First-principles data

Ti2TaHfGe4Si4 (space group C222, orthorhombic) by PBE -> N(E) within ~0.4 eV of EF 0.281 states/eV per atom, isotropic shear modulus μ (Hill approximation) 101.2 GPa, Young's modulus (Voigt–Reuss–Hill average) 241.7 GPa, ω_max(Γ) of the simulation cell 358.2 1/cm
Ni3IrGeSi3 (space group Pm, monoclinic), Ga_Si (next to 2 Ge, 1 Ir and 5 Ni), on 1 of 12 sublattice sites by optB88-vdW -> N(E) within ~0.4 eV of EF 0.289 states/eV per atom